Simulation summary

According to PBEsol+SOC, the (100) surface of TiNi8 (I4/mmm) (3.7 Å film) (remark: doubtful: it includes the strain energy of another functional's geometry) has an E_surf of 2.77 J/m2. At the HSE06 hybrid DFT level, the (110) surface of LaYCu2 (Fm-3m) (12.4 Å film) (remark: doubtful: it includes the strain energy of another functional's geometry) shows an E_surf of 0.95 J/m2. At the DFT (PBEsol) level, the (010) surface of Rh2AgZn3 (Cmmm) (12.7 Å film) shows an E_surf of 1.86 J/m2. According to PET-OMat-S (machine-learned potential), a (100)-oriented surface of KGdPdO₃ (#12) (6.3 Å film) has an E_surf of 0.58 J/m2. At the HSE06 hybrid DFT level, a (110)-oriented surface of CoNiCu (#99) (5.2 Å film) (remark: doubtful: it includes the strain energy of another functional's geometry) shows an E_surf of 1.41 J/m2. At the PET-OMat-S (machine-learned potential) level, a (100)-oriented surface of Pt₃Au₂Cu₄ (#12) (8.0 Å film) shows an E_surf of 1.53 J/m2. According to MACE-MPA-0 (machine-learned potential), a (110)-oriented surface of HfZrBi (#107) (7.9 Å film) has an E_surf of 1.08 J/m2. According to DFT (PBEsol), a (101̄0)-oriented surface of YPdZn (#189) (6.2 Å film) has an E_surf of 1.48 J/m2. At the r2SCAN+rVV10 level, a (101̄0)-oriented surface of WRu₅ (#189) (4.1 Å film) shows an E_surf of 3.64 J/m2. At the r2SCAN meta-GGA level, the (100) surface of WFeIr2 (I4/mmm) (5.7 Å film) (remark: doubtful: it includes the strain energy of another functional's geometry) shows an E_surf of 3.35 J/m2. At the PET-OMat-S (machine-learned potential) level, the (100) surface of Ni3Sn (I4/mmm) (5.6 Å film) shows an E_surf of 1.65 J/m2. At the r2SCAN+D3(BJ)-ATM level, a (100)-oriented surface of Rb₂TiCl₄Br₂ (#139) (14.3 Å film) shows an E_surf of 0.18 J/m2. At the r2SCAN+D3(BJ)-ATM level, a (001)-oriented surface of YZr₅In₆ (#71) (13.4 Å film) (remark: doubtful: it includes the strain energy of another functional's geometry) shows an E_surf of 1.55 J/m2. At the PET-OMat-S (machine-learned potential) level, a (100)-oriented surface of Ti₂WB₂ (#127) (9.0 Å film) shows an E_surf of 3.28 J/m2. At the TM level, a (110)-oriented surface of Ir₂ZnGa (#123) (12.7 Å film) (remark: doubtful: it includes the strain energy of another functional's geometry) shows an E_surf of 2.38 J/m2. At the DFT (PBEsol) level, the (010) surface of Y2ScAu (Imm2) (12.7 Å film) shows an E_surf of 1.07 J/m2. According to GAM, a (010)-oriented surface of SrYAuSe₃ (#11) (8.2 Å film) (remark: doubtful: it includes the strain energy of another functional's geometry) has an E_surf of 0.28 J/m2. At the HSE06 hybrid DFT level, a (100)-oriented surface of AgCu₉ (#12) (12.1 Å film) (remark: doubtful: it includes the strain energy of another functional's geometry) shows an E_surf of 1.52 J/m2. At the HSE06 hybrid DFT level, a (112̄0)-oriented surface of MgLa₂MnO₆ (#148) (8.2 Å film) shows an E_surf of 1.20 J/m2. According to HSE06 hybrid DFT, a (101)-oriented surface of CaLa₂Pd₂ (#127) (12.7 Å film) (remark: doubtful: it includes the strain energy of another functional's geometry) has an E_surf of 0.94 J/m2. At the HSE06 hybrid DFT level, a (112̄0)-oriented surface of AgAlSe₂ (silver aluminum diselenide) (#156) (5.6 Å film) shows an E_surf of 0.35 J/m2. According to N12, a (101)-oriented surface of V₈Sn (#139) (8.6 Å film) (remark: doubtful: it includes the strain energy of another functional's geometry) has an E_surf of 2.36 J/m2. At the HSE06 hybrid DFT level, the (010) surface of Cd3SSeTe (Cc) (11.3 Å film) shows an E_surf of 0.27 J/m2. At the r2SCAN meta-GGA level, a (001)-oriented surface of Pd₈AuSn₂ (#71) (12.0 Å film) shows an E_surf of 1.49 J/m2. At the N12 level, a (100)-oriented surface of HfZrSn (#129) (8.2 Å film) shows an E_surf of 1.96 J/m2. At the DFT (PBEsol) level, a (010)-oriented surface of Rb₄Hg₂O (#12) (8.5 Å film) (remark: doubtful: the cells may differ in a second way, such as a distortion that only some of them made, so their differences needn't come from the stated change) shows an E_surf of 0.16 J/m2. According to HSE06 hybrid DFT, a (010)-oriented surface of La₂ZnSi (#11) (4.1 Å film) (remark: doubtful: it includes the strain energy of another functional's geometry) has an E_surf of 0.90 J/m2. At the vdW-DF2 level, a (001)-oriented surface of Zr₈CN₂ (#12) (9.7 Å film) (remark: doubtful: it includes the strain energy of another functional's geometry) shows an E_surf of 1.51 J/m2. According to r2SCAN+SOC, a (110)-oriented surface of In₃Te (#123) (8.3 Å film) has an E_surf of 0.27 J/m2. At the r2SCAN meta-GGA level, a (010)-oriented surface of MgY₃Ir₂RhZn₂ (#38) (18.5 Å film) shows an E_surf of 1.51 J/m2. According to DFT (PBEsol), a (111)-oriented surface of Ra₂Sn (#225) (19.6 Å film) has an E_surf of 0.30 J/m2. According to PET-OMAD-S (machine-learned potential), a (112̄0)-oriented surface of GeS (germanium(II) sulfide) (#160) (7.5 Å film) has an E_surf of 0.29 J/m2.